DFT results

zincite (ZnO), Co(Zn) by r2SCAN with HSE06 band edges (remark: further charges may be stable) -> charge-state transition level (+/0) referenced to the VBM 1.44 eV, charge-state transition level (+/0) under the CBM 1.09 eV
tetragonal ordered CdTe0.25Se0.5S0.25 (I-42m), V(Cd) by r2SCAN+rVV10 with HSE06 band edges -> charge-state transition level (2+/0) referenced to the VBM 0.33 eV, charge-state transition level (2+/0) under the CBM 1.23 eV, charge-state transition level (-/2-) referenced to the VBM 0.92 eV, charge-state transition level (-/2-) under the CBM 0.64 eV
bixbyite In2O3 (Ia-3), C(O)–Si(In) center by PBE0 (remark: the host may rearrange around C_O–Si_In(+7); C_O–Si_In(+7) may not be converged; C_O–Si_In(+5) has rearranged away from the named sites; C_O–Si_In(+5) may not be converged) -> charge-state transition level (7+/5+) referenced to the VBM 1.26 eV
YAgTe2 (P-421m), interstitial H by HSE -> charge-state transition level (+/-) referenced to the VBM 0.71 eV, charge-state transition level (+/-) under the CBM 0.74 eV
zircon-type HfSiO4, N(O)–Ti(Hf) center by PBE0 (remark: N_O–Ti_Hf(+4) may not be converged; the host may rearrange around N_O–Ti_Hf(+4)) -> charge-state transition level (4+/3+) referenced to the VBM 1.25 eV
cubic Y2O3, Si(Y)–H(i) center by PBE0 (remark: Si_Y–H_i(-2) has rearranged away from the named sites) -> charge-state transition level (0/2-) referenced to the VBM 5.27 eV
monoclinic MgTa2Ir3Sb3 (Cc), O(Sb), position 4a, x/a = 0.27, y/b = 0.42, z/c = 0.75 by HSE (remark: further charges may be stable) -> charge-state transition level (-/3-) referenced to the VBM 0.70 eV, charge-state transition level (-/3-) under the CBM 0.82 eV
tetragonal AgAuF4 (I4/mcm), Au(Ag) by HSE (remark: further charges may be stable) -> charge-state transition level (+/0) referenced to the VBM 0.03 eV, charge-state transition level (+/0) under the CBM 2.63 eV